First-principles data

[DFT-r2SCAN] amorphous In-Ga-Zn oxide (In:Ga:Zn = 4:1:1), O atom (bonded to 2 In and 2 Zn; 3.63 Å from the defect) at interstitial H (charge +1; as a hydroxyl; nearest metals Zn at 2.4 Å, In at 2.5 Å, In at 2.6 Å, In at 2.7 Å and In at 2.7 Å) (remark: such values missed their lab check; a learned potential made the glass): quadrupole coupling C_Q of ¹⁷O = 2.14 MHz, field-gradient asymmetry η = 0.66
[HSE06 on r2SCAN geometries] Sb-doped 3C-SiC (F-43m, 7.6×10²⁰ cm⁻³, 1.56% of Si sites substituted), periodically repeated neutral dopants, lattice constants fixed at the undoped r2SCAN values, no SOC (remark: this method missed its lab check): optical effective mass (undoped host with as many electrons in rigid bands) = 0.335 m_e, unscreened plasma energy (undoped host with as many electrons in rigid bands) = 1.76 eV
[DFT-r2SCAN] Al3Ti in I4/mmm, point defect Ti_i, TiAl3 prototype, Pearson symbol tI8 (remark: this method missed its lab check on diffusion in compounds; its lowest form is Ti on Al's site plus Al interstitial; uses lower magnetic states in which it wasn't relaxed): migration barrier counted from the lowest metastable state on its path (along c) = 2.01 eV, saddle-point energy relative to the unreconstructed defect (along c) = 0.80 eV
[DFT-r2SCAN] non-crystalline Ga2O3, Ga atom (neighbours O at 1.86, 1.96, 1.97, 2.03, 2.13 and 2.22 Å; nearest metal Ga at 2.93 Å; 3.04 Å from the defect) at interstitial H (charge 0; as H on metal; nearest metals Ga at 1.8 Å, Ga at 2.3 Å, Ga at 2.7 Å, Ga at 3.0 Å and Ga at 3.0 Å) (remark: a learned potential made the glass; this method's Ga and In couplings were 30 to 70% too small in two measured radicals; the isotropic part lacks core polarization; this form is never the stable one in HSE06): isotropic ⁶⁹Ga hyperfine coupling = -15.5 MHz, principal ⁶⁹Ga hyperfine value (smallest in size) = -14.7 MHz, principal ⁶⁹Ga hyperfine value (middle in size) = -15.7 MHz, principal ⁶⁹Ga hyperfine value (largest in size) = -16.1 MHz
[DFT-HSE06] Ta3N5 in Cmcm, interstitial As: distance from the As atom to its nearest neighbour, N (charge +3) = 1.89 Å, distance from the As atom to its nearest neighbour, N (charge +1) = 1.99 Å, distance from the As atom to its nearest neighbour, N (charge -1) = 2.00 Å
[r2SCAN-D4//ωB97X-D3(BJ)] gas-phase oxidative addition Ir(acac)(cod) + HI → IrH(acac)(cod)I, acac: acetylacetonate, cod: 1,5-cyclooctadiene (remark: the same calculation in ωB97M-V missed its lab check on transition metals' reaction enthalpies): reaction enthalpy at 298 K = -94.7 kJ/mol
[HSE06 on r2SCAN+rVV10 geometries] polar orthorhombic (Pca21) ZrO2 with Ti on 6.25% of the cation sites, clamped to the polar phase's (001) plane at +1% biaxial strain, in its own lowest orientation, one quasi-random Zr30Ti2O64 cell (remark: not checked against measurements): theoretical band gap (counting any defect levels) = 4.7 eV
[r2SCAN with HSE06 band edges + a polaron self-interaction correction] Y3Al5O12 garnet, point defect B_Al, Wyckoff position 24d, 4-fold coordinated by O, mean distance 1.77 Å, chemical potentials at the lowest formation energy: Δμ(B) = -5.15 eV, Δμ(Al) = -6.62 eV (referenced to the elements) (remark: not checked against measurements): formation energy with Fermi level at valence band top (charge +1) = -0.47 eV
[r2SCAN+rVV10] layered hexagonal (held flat) AlN with Zr on 12.5% of the cation sites and compensating vacancies on 4.17% of the cation sites, stress-free, one quasi-random Al40Zr6N48 cell: mean Bader charge of Al = 2.52 e, mean Bader charge of Zr = 2.32 e, mean Bader charge of N = -2.39 e
[scalar-relativistic LDA] an isolated pair of neutral Fe and Ni atoms, lowest electronic state found, classical scattering by the repulsive part of the potential, by centre-of-mass energy (remark: not checked against measurements): momentum-transfer cross section (at 100 eV) = 3.04 Å², momentum-transfer cross section (at 300 eV) = 1.92 Å², momentum-transfer cross section (at 1000 eV) = 1.04 Å², momentum-transfer cross section (at 3000 eV) = 0.557 Å²
[DFT-PBEsol] polar orthorhombic (Pca21) Hf0.5Zr0.5O2 with Dy on 18.8% of the cation sites and compensating vacancies on 4.69% of the O sites, stress-free, one quasi-random Hf13Zr13Dy6O61 cell, single domain, axis 1 the long one and 3 along the polarization as counted from fluorite (remark: not checked against measurements; the polar phase is strongly distorted; a more distorted form of the stress-free polar phase is lower; uncertain, as one strain is very soft): piezoelectric constant d31 = 3.5 pm/V, piezoelectric constant d32 = -1.7 pm/V, piezoelectric constant d15 = 3.5 pm/V, piezoelectric constant d24 = 6.3 pm/V
[DFT-r2SCAN] monoclinic HfO2 in P21/c, interstitial Ta, net spin 1 μB at charge -2 and 0 μB at charge -3 (remark: one charge is never the lowest (negative U); the carrier changes its orbital on the way; one charge would lose its carrier to a band; from an extrapolated curve; such barriers missed their lab check, and real ones can be far lower): Marcus capture barrier (electron capture at charge -2) = 0.28 eV
[transition-state theory on rev-vdW-DF2//r2SCAN+rVV10] bare ruthenium(0001), RuO4 adsorbed on a full inhibitor layer of pivalic acid (bound by tBuCOOH → C5H9O2* + ½ H2; 3.8 per nm²), less one molecule per cell,, cell footprint 1.57 nm² (remark: not checked against measurements; the inhibitors move aside, over an unknown barrier; with estimated vibrations): Arrhenius activation energy of molecular desorption (250 °C) = 4.01 eV, log10 of the rate constant of molecular desorption in s⁻¹ (150 °C) = -30.0, log10 of the rate constant of molecular desorption in s⁻¹ (250 °C) = -20.9, log10 of the rate constant of molecular desorption in s⁻¹ (350 °C) = -14.7
[r2SCAN with semicore states] amorphous InGaZnO4 with a low mass density of 4.75 g cm⁻³, In atom (bonded to 5 O at 2.09 to 2.16 Å), non-defective cell, melt-quench realization 5 (remark: such values missed their lab check, which had only other elements; a learned potential made the glass): quadrupole coupling C_Q of ¹¹⁵In = 371 MHz
[optB88-vdW//rev-vdW-DF2] bond cleavage in Mo(NH2)(CO)4* yielding Mo(NH)(CO)4* and H* on the Mo/N-terminated (001) facet of β-phase Mo2N (remark: this method puts whole depositions too far uphill): reaction energy (each species adsorbed separately) = 0.03 eV
[DD-r2SCAN] wurtzite AlN in P63mc, C on N's site, net spin 2 μB at charge +1 and 1 μB at charge 0: mass-weighted displacement ΔQ between the charge states (+1/0) = 1.39 amu^½ Å, largest displacement of an atom between the charge states (+1/0) = 0.16 Å
[DFT-PBEsol] hydroxylated (0001) surface of α-Al2O3 at a bridging OH coverage of 15.3 nm⁻², band of the Al-O stretch of OH bonded to two Al (one mode per cell) at the reacting site after the step O-H* + MoF6 → O-MoF5* + HF, cell covering 1.4 square nanometres (remark: not checked against measurements; the product may have lower forms; less sure, as it couples to atoms that were held; rough, from few k-points): infrared intensity (per cell, summed over both in-plane directions) = 160 km/mol
[DFT-r2SCAN] amorphous indium-zinc oxide (1:1 In:Zn), 12 O atoms (those within 4 Å of the defect) at an O vacancy (charge +2; the missing O was bonded to 1 In and 3 Zn; nearest metals Zn at 2.0 Å, Zn at 2.2 Å, Zn at 2.5 Å, In at 2.6 Å and Zn at 3.4 Å) (remark: not checked against measurements; a learned potential made the glass; without the cell's charged background, about 0.2 eV higher per unit of positive charge): mean initial-state O 1s binding-energy shift (relative to the same atoms without the defect) = 0.24 eV
[ωB97M-V//ωB97X-D3(BJ)] the gas-phase dissociation Fe(CO)4(NH3)⁺ → Fe(CO)3(NH3) + CO⁺ (remark: not checked against measurements; the double hybrid and the other functionals disagree; far from the other functionals): dissociation energy at 0 K = 8.75 eV
[transition-state theory on HSE06-D3(BJ)//r2SCAN+rVV10] amorphous SiO2 film surface with an areal OH density of 4.1/nm², reaction O-H* + SiCl4 → O-SiCl3* + HCl, at a gas pressure of 10 Pa, in a 1.45 nm² simulation cell (remark: not checked against measurements; one patch of a glass that a learned potential made; the slab has a lower form): Arrhenius activation energy of desorption of the gaseous product (250 °C) = 0.28 eV, log10 of the rate constant of desorption of the gaseous product in s⁻¹ (250 °C) = 12.6
[optB88-vdW//r2SCAN+rVV10] bare cobalt(0001), reaction Mo(C6H6)2 → C12H11Mo* + H* (by C-H scission), cell footprint 0.84 nm² (remark: r2SCAN+rVV10 missed its lab check on barriers; a higher saddle may lie on the way; crowded by its periodic images; the adsorbed molecule has a nearly broken bond): activation barrier (from the adsorbed state) = 1.02 eV
[RPBE on rescaled r2SCAN geometries] TaN in P-6m2, free-standing 1.3 nm thick (0001) film, 9 atomic layers, both faces Ta-terminated, 300 K, current along [11-20] (remark: not checked against measurements; functionals differ widely on its moments): ballistic conductance per width (Fermi level shifted by -0.2 eV) = 11.0 G₀/nm, ballistic conductance per width (Fermi level shifted by -0.1 eV) = 10.2 G₀/nm, ballistic conductance per width (Fermi level shifted by +0.1 eV) = 7.05 G₀/nm, ballistic conductance per width (Fermi level shifted by +0.2 eV) = 5.53 G₀/nm
[r2SCAN+rVV10] otherwise H-covered Si(110), reaction SiH3* → SiH* + H2(g) (elimination from an adsorbed fragment; the group's H leaves with one of its own H atoms) at two bonded surface atoms (Ge-SiH3 and Ge-H), 1.25 nm² cell (remark: not checked against measurements): reaction energy (to the separated products) = 2.10 eV, reaction energy (to the adsorbed products, before desorption) = 2.03 eV, desorption energy of the gaseous product = 0.07 eV
[RPBE] SiH4 on the clean Ti-terminated TiN(111) surface, coverage 1.08 per nm², reacted: split into SiH2 (on Ti) and 2 × H (on Ti), 2 Si-H bonds opened (remark: the slab's magnetism is unchecked): shortest bond from adsorbate Si to surface Ti = 2.47 Å